First-principles data

Calculations on RbHgF3 in C2/m with r²SCAN+rVV10 yield a net magnetization of 0.00 μB/atom.

Calculations on PrPd2Bi2 in P4/nmm with DFT (r2SCAN) (remark: 4f moments left out) yield a net magnetization of 0.00 μB/atom.

Calculations on BaPd in Cmcm with DFT (r2SCAN) yield a net magnetization of 0.00 μB/atom.

With DFT (PBE), we obtain for CrCoAs in P-62m a net magnetization of 0.35 μB/atom.

Calculations on PtTl3I in Pm-3m with r²SCAN+rVV10 yield a net magnetization of 0.00 μB/atom.

With r²SCAN+U, we obtain for CaFeF6 in P2_1 (remark: the magnetic order is undecided) a net magnetization of 0.50 μB/atom.

With DFT (r2SCAN), we obtain for RuPt3 in Pm-3m a net magnetization of 0.00 μB/atom.

Calculations on SmMoO4 in C2/c with r²SCAN+U (remark: 4f moments left out) yield a net magnetization of 0.00 μB/atom.

Calculations on Na2NiOsO6 in P2_1/c with PBE+U yield a net magnetization of 0.00 μB/atom.

Calculations on GdHg2In5 in I4/mmm with DFT (r2SCAN) yield a net magnetization of 0.00 μB/atom.

Calculations on LiCr2BO8 in P-4 with DFT (r2SCAN) yield a net magnetization of 0.00 μB/atom.

With r²SCAN+U, we obtain for KVF3 in I4/mcm a net magnetization of 0.00 μB/atom.

Calculations on Rb2NiH6 in Fm-3m with r²SCAN+rVV10 yield a net magnetization of 0.00 μB/atom.

Calculations on Po2S3 in Pnma with DFT (r2SCAN) yield a net magnetization of 0.00 μB/atom.

With r²SCAN+rVV10, we obtain for Cu2ZnTcO6 in P-1 (remark: the magnetic order is undecided) a net magnetization of 0.00 μB/atom.

With r²SCAN+U, we obtain for LuFe4Hf3O12 in P1 a net magnetization of 0.00 μB/atom.

With DFT (r2SCAN), we obtain for Co2SnGeS6 in P4_2cm a net magnetization of 0.00 μB/atom.

Calculations on LiGdO2 in P21/c with DFT (PBE) yield a net magnetization of 0.00 μB/atom.

With DFT (r2SCAN), we obtain for Ca2PtN2 in I4/mmm a net magnetization of 0.00 μB/atom.

Calculations on CeTlPb in P63/mmc with DFT (PBE) yield a net magnetization of 0.00 μB/atom.

With hybrid DFT (HSE06), we obtain for beta-MnO2 in P42/mnm a net magnetization of 0.00 μB/atom.

With DFT (r2SCAN), we obtain for Li14N5 in R-3m (remark: the magnetic order is undecided) a net magnetization of 0.04 μB/atom.

With DFT (PBE), we obtain for YOs3Si2 in P6/mmm a net magnetization of 0.00 μB/atom.

With r²SCAN+U, we obtain for CoMn2F6 in C2/m a net magnetization of 0.00 μB/atom.